Computed values

HSE06 predicts that ordered Sn0.5Ge0.5S0.25Te0.25Se0.5 in Pm (remark: doubtful: it includes the strain energy of another functional's geometry) has a Sn2Ge2SSe3–Sn2Ge2STe3 mixing energy (Pm endmembers as reference) of -0.916 meV per atom.